{"formula": "Ge2SSe3", "sg": "P3m1", "xc": "PBE+D3(BJ)", "volumetric mass density [g cm⁻³]": 5.311, "mean nearest-neighbour (NN) spacing [angstrom]": 2.526, "lattice parameter a [angstrom]": 3.549, "length of lattice vector c [angstrom]": 11.87, "mean distance d_avg of the 6 nearest atoms from the Ge site [angstrom]": 2.533}
{"formula": "VSn3S8", "sg": "P2/m", "case": "-0.8% uniaxial strain along [010]", "xc": "PBEsol", "computed bandgap [eV]": 0.00}
{"formula": "MgCdPCl", "sg": "Pmm2", "xc": "PET-OMat-S (machine-learned potential)", "bulk modulus K [GPa]": 29}
{"formula": "Hf2Zr3NbN6", "sg": "P3m1", "xc": "SCAN", "DOS near E_F (about ±0.4 eV) [states/eV per atom]": 0.271}
{"formula": "Mo4SSe7", "sg": "Pm", "case": "+0.75% biaxial strain in the (001) plane", "xc": "HSE06@PBE", "computed bandgap [eV]": 1.23}
{"formula": "InGa2AlSb2As2", "sg": "Cm", "case": "at 1 GPa", "xc": "PBE", "volume [A^3/atom]": 27.7}
{"formula": "Sn2CGe", "sg": "P-4m2", "xc": "LDA", "lowest zone-center optical phonon frequency (negative if imaginary) [cm⁻¹]": 81.68}
{"formula": "Sr2RuSnO6", "sg": "P4/mbm", "xc": "PBEsol", "enthalpy of formation [eV/atom]": -2.09}
{"formula": "Hg2SeTe", "sg": "P3m1", "case": "-1.2% uniaxial strain along [11-20]", "xc": "PBEsol", "volume [A^3/atom]": 31.7}
{"formula": "WMoN2", "sg": "P-3m1", "xc": "PET-OMat-S (machine-learned potential)", "enthalpy of formation [eV/atom]": -0.38}
{"formula": "Bi2InN3", "sg": "P-3m1", "xc": "LDA", "volume [A^3/atom]": 14.9}
{"formula": "CuAlTi2O6", "sg": "R3", "xc": "AM05+U", "remark": "doubtful", "directional harmonic mean hole mass ⟨1/m_h*⟩⁻¹ [m_e]": 3.450}
{"formula": "TiTaCSi", "sg": "R3m", "xc": "revTPSS", "DOS near E_F (about ±0.2 eV) [states/eV per atom]": 0.564, "mean magnitude of the group velocity on the Fermi surface [10⁵ m/s]": 4.500}
{"formula": "FePdCo2", "sg": "I4/mmm", "case": "+1.2% biaxial strain in the (001) plane", "xc": "WC", "magnetic moment [μB per atom]": 1.63}
{"formula": "In4P3As", "sg": "Pm", "xc": "PBEsol", "computed direct band gap [eV]": 0.334}
{"formula": "RbYOTe", "sg": "Pmm2", "xc": "PBEsol", "remark": "without LO-TO splitting", "top zone-centre optical mode [cm⁻¹]": 393}